Simulation summary

Formula & Symmetry & System & Functional & Remark & Result \\
\hline
amorphous InGaZnO$_4$ quenched at 270 K/ps & - & Ga atom (bonded to 5 O; 3.61 Å from the defect) at interstitial H (charge +1; as a hydroxyl; nearest metals Ga at 2.5 Å, In at 2.7 Å, Zn at 3.0 Å, In at 3.2 Å and Ga at 3.6 Å) & DFT-r2SCAN & such values missed their lab check; a learned potential made the glass; the sign means little, as η is near 1 & quadrupole coupling C_Q of ⁷¹Ga 7.4 MHz; field-gradient asymmetry η 0.97 \\
clean monoclinic HfO$_2$(-111) & - & ordered monolayer of the carboxylic acid C3H6O2 (R-COOH → RCOO* + H*, R = ethyl, H* on a surface anion), 4.58 molecules/nm², 2 per cell & optB88-vdW on rev-vdW-DF2 geometries & this kind of calculation missed its lab check; such changes were mostly too negative & change in work function on coating (the step in the vacuum level, with no band bending) -1.53 eV \\
hydroxylated α-cristobalite SiO$_2$(101) (single silanols, 4.9 OH/nm²) & - & reaction O-H* + BMe3 → O-BMe2* + CH4 (first ligand exchange), cell area 1.63 nm² & r2SCAN+rVV10 & this method missed its lab check on barriers & activation barrier (from the adsorbed state) 0.94 eV; transition-state energy (relative to the separated reactants) 0.54 eV; reverse barrier (from the adsorbed products) 2.23 eV; overall barrier (largest rise from any state to a later one, desorption included) 0.94 eV \\
InAl$_7$N$_8$ & Cm & interstitial Cr atom, alloy with ordered site occupancies & DD-RSH-CAM & - & distance from the Cr atom to its nearest neighbour, N (charge +3) 1.99 Å; distance from the Cr atom to its nearest neighbour, N (charge +2) 2.09 Å; distance from the Cr atom to its nearest neighbour, N (charge +1) 1.99 Å \\
diamond cubic Si & Fd-3m & complex of C on a lattice site and Zn on a lattice site, charge -1, spin 1/2, about Cs symmetry, nucleus: Si with 4 Si at 2.36 to 2.38 Å, 3.9 Å from the atom with the most spin, mean of 2 alike & PBEsol on HSE06 geometries & the isotropic part lacks core polarization & isotropic ²⁹Si hyperfine coupling a -14.7 MHz; axial ²⁹Si hyperfine coupling b (A∥ = a + 2b) -4.00 MHz \\
step with initial state cyclo[CCCH(O)CHCHCH]* and final state CCHCHCHCH(C)O* on Ru (10-11) & - & - & r2SCAN+rVV10//rev-vdW-DF2 & the same calculation in rev-vdW-DF2 missed its lab check & activation barrier from the adsorbed reactant 1.01 eV \\